Calculated properties

| compound | symmetry | method | directionally averaged Drude plasma energy [eV] |
|---|---|---|---|
| CoSiTa | Pnma | r2SCAN, from the Fermi surface | 1.48 |